- SnPbSi2Ge4 [I-4], neutral Pb vacancy, 32-atom cell, from the pure elements: PBE defect formation energy 2.02 eV
- rutile ruthenium oxide, Vac_Ru^0 center, in-plane strain: +1% biaxial, plane: (001), cell size: 24 atoms, μ_Ru at the Ru-rich limit: PET-OMAD-S (machine-learned potential) defect formation energy 3.20 eV
- SrAl4O7 [C2/c], neutral Al vacancy (site 2 of 2), 24-atom cell, from the pure elements: MACE-MPA-0 (machine-learned potential) defect formation energy 12.58 eV
- ordered KTa0.5Nb0.5O3 [Pm], Vac_O^0 center (site 1 of 5), 30-atom supercell, referenced to the pure elements: PBEsol (remark: doubtful) defect formation energy 5.43 eV
- MoSi2C3 [P3m1], Si_C^0 center (next to 3 Mo and 1 Si), 24-atom supercell, referenced to the pure elements: PBE defect formation energy 1.63 eV
- ZrTiC2 [P4/mmm], neutral Zr-on-Ti antisite, 32-atom cell, from the pure elements: MACE-MPA-0 (machine-learned potential) defect formation energy -0.26 eV
- cubic indium zinc sulfide, Li_i^0 center, 28-atom supercell, referenced to the pure elements: MACE-MPA-0 (machine-learned potential) defect formation energy -0.91 eV
- Hg2Mg [I4/mmm], Vac_Hg^0 center, 27-atom supercell, Hg-rich conditions: PBE defect formation energy 0.26 eV
- Mg4ZrTiO8 [C2/m], neutral O vacancy (next to 3 Mg and 1 Ti), 28-atom cell, from the pure elements: SevenNet-l3i5 (machine-learned potential) defect formation energy 6.11 eV
- CuAu-I Al0.5Ga0.5As, Vac_As^0 center, 32-atom supercell, referenced to the pure elements: MACE-MPA-0+D3(BJ) (machine-learned potential) defect formation energy 3.06 eV
- Au [Im-3m], neutral H interstitial, 32-atom cell, from the pure elements: MACE-MPA-0 (machine-learned potential) defect formation energy 0.69 eV
- AgBiS2 (silver bismuth sulphide) [R-3m], Ag_i^0 center, 28-atom supercell, referenced to the pure elements: PBEsol defect formation energy 1.85 eV
- ordered Ta0.75Nb0.25NO [Cm], Vac_O^0 center (site 4 of 4), 36-atom supercell, referenced to the pure elements: r2SCAN+D3(BJ)-ATM (remark: doubtful: it includes the strain energy of another functional's geometry) defect formation energy 6.16 eV
- In6PAs3Sb2 [P3m1], As_In^0 center (site 1 of 6), 36-atom supercell, referenced to the pure elements: r2SCAN defect formation energy 0.66 eV
- Ti3CN2 [P21/m], neutral Ti vacancy (next to 2 C and 4 N), 24-atom cell, from the pure elements: MACE-MPA-0 (machine-learned potential) defect formation energy 5.14 eV
- CuGa5Se8 [P-42m], neutral Se vacancy (next to 3 Ga), 28-atom cell, from the pure elements: PBEsol defect formation energy 2.54 eV
- SrAuSi3 [I4mm], neutral Sr vacancy, 25-atom cell, from the pure elements: RPBE (remark: doubtful: it includes the strain energy of another functional's geometry) defect formation energy 3.08 eV
- NbTaCN [R3m], Vac_Nb^0 center, 28-atom supercell, referenced to the pure elements: PET-OMAD-S (machine-learned potential) defect formation energy 2.50 eV
- rock-salt chromium(III) nitride [Fm-3m], Vac_N^0 center, 32-atom supercell, Cr-rich conditions: MACE-MPA-0 (machine-learned potential) (remark: not the ground state) defect formation energy -0.91 eV
- NaV3O8 [P21/m], neutral O vacancy (site 1 of 8), 48-atom cell, from the pure elements: PBEsol defect formation energy 3.87 eV
- SiGe3O8 [C2], neutral O vacancy (site 3 of 4), 24-atom cell, from the pure elements: WC (remark: doubtful: it includes the strain energy of another functional's geometry) defect formation energy 2.95 eV
- PtNa2C2 [P-3m1], Vac_Pt^0 center, 30-atom supercell, referenced to the pure elements: LAK (remark: doubtful: it includes the strain energy of another functional's geometry) defect formation energy 2.19 eV
- In4GaSb5 [R3m], neutral Sb vacancy (site 2 of 5), 30-atom cell, from the pure elements: PBEsol defect formation energy 2.25 eV
- ordered Sn0.125Si0.875C [Cm], Vac_C^0 center (site 5 of 8), 32-atom supercell, referenced to the pure elements: optB88-vdW (remark: doubtful: it includes the strain energy of another functional's geometry) defect formation energy 4.40 eV
- ordered Ge2.5Sn0.5N4 [Pm], Vac_N^0 center (site 5 of 8), 28-atom supercell, referenced to the pure elements: PBEsol (remark: doubtful: it includes the strain energy of another functional's geometry) defect formation energy 0.92 eV
- Li3AsO4 [Pmn21], neutral O vacancy (site 1 of 3), 32-atom cell, from the pure elements: PBE (remark: doubtful: it includes the strain energy of another functional's geometry) defect formation energy 3.04 eV
- ordered Ba0.5Sr0.5In2As2 [P-3m1], Vac_As^0 center (site 2 of 2), 30-atom supercell, referenced to the pure elements: PET-OMat-S (machine-learned potential) defect formation energy 2.09 eV
- Sb2Se3 (antimony(III) selenide), Vac_Sb^0 center (3-fold site) in a sheet, 30-atom supercell, Se-rich conditions: r2SCAN (remark: doubtful: it includes the strain energy of another functional's geometry) defect formation energy 1.39 eV
- SnGe4STe4 [Cm], neutral Te vacancy (site 1 of 4), 30-atom cell, from the pure elements: r2SCAN (remark: doubtful: it includes the strain energy of another functional's geometry) defect formation energy 1.83 eV
- In3Cu5O4 [P2], neutral In interstitial, 24-atom cell, from the pure elements: PBE defect formation energy 0.35 eV
- MoNbN2 [P-6m2], Mo_Nb^0 center, 36-atom supercell, referenced to the pure elements: r2SCAN+rVV10 defect formation energy 1.61 eV
- AuSb2GaTe5 [P3m1], neutral Te vacancy (site 4 of 5), 36-atom cell, from the pure elements: PBE (remark: doubtful: it includes the strain energy of another functional's geometry) defect formation energy 1.17 eV